First-principles data

compound	symmetry	theory	remark	heat of formation [eV atom⁻¹]
intermetallic MgMn$_{2}$Au$_{2}$Sn	Imm2, orthorhombic	AM05	not the ground state; doubtful: it includes the strain energy of another functional's geometry	0.1
intermetallic YScZnNi	F$\bar{4}$3m, cubic	HSE06 hybrid DFT	doubtful: it includes the strain energy of another functional's geometry	-0.4
In$_{3}$NP$_{2}$	Imm2, orthorhombic	DFT-LDA	-	-0.1
NiPSe	P3m1	rVV10	-	-0.1
intermetallic Nb$_{6}$PdRh	Pm$\bar{3}$, cubic	r2SCAN meta-GGA	-	-0.2
intermetallic Pd$_{5}$Ag$_{3}$	Cmmm, orthorhombic	PET-OMat-S (machine-learned potential)	-	0.0
MgSc$_{2}$SiO$_{6}$	R$\bar{3}$, rhombohedral	r2SCAN meta-GGA	-	-3.3
Cs$_{3}$BrCl$_{2}$	Cmcm, orthorhombic	r2SCAN meta-GGA	-	-2.2
SrPb$_{3}$O$_{4}$ (strontium lead oxide)	I4mm, tetragonal	PBEsol+D3(BJ)	doubtful: it includes the strain energy of another functional's geometry	-1.5
Tl6WO12	R-3	HSE06 hybrid DFT	doubtful: it includes the strain energy of another functional's geometry	-0.9
Sr2Ag	I4/mmm	PET-OMAD-S (machine-learned potential)	-	-0.2
Ti2NbZn	I4/mmm	rev-vdW-DF2	doubtful: it includes the strain energy of another functional's geometry	-0.1
SrAl$_{2}$Si$_{2}$O$_{8}$	P$\bar{3}$, trigonal	MS2	doubtful: it includes the strain energy of another functional's geometry	-3.2
NaAlSe$_{2}$ (sodium aluminum selenide)	P$\bar{3}$m1, trigonal	MS2	-	-1.1
Rb$_{2}$PtS$_{2}$ (rubidium platinum sulfide)	Immm, orthorhombic	WC	-	-1.0
SrPb$_{4}$Se$_{5}$ (strontium lead selenide)	Immm, orthorhombic	MACE-MPA-0 (machine-learned potential)	-	-0.9